Crystal; Symmetry; Method; Result
rhombohedral YI₃ (yttrium(III) iodide); R-3, rhombohedral; r²SCAN+rVV10 shifted to the HSE06 gap; "refractive index perpendicular to the c axis at 589 nm 2.19; refractive index nc at 589 nm 2.16"
orthorhombic SrCaZnSbAs; Cmc2₁, orthorhombic; r²SCAN+rVV10 shifted to the HSE06 gap; "zero-frequency electronic refractive index 3.16; ion-clamped dielectric constant 9.96; optical constant n at 589 nm 3.64; static electronic birefringence 0.043; Δn(589 nm) 0.126; direct absorption edge (α = 1 μm⁻¹) 1.25 eV"
orthorhombic Y₃TaB₇; Cmcm, orthorhombic; r²SCAN; calculated SOC-corrected band gap 0.00 eV
alpha-zinc diphosphate; -; r²SCAN; "first-neighbor distance r(P–O) 1.49 Å; first-neighbor distance r(Zn–O) 1.94 Å"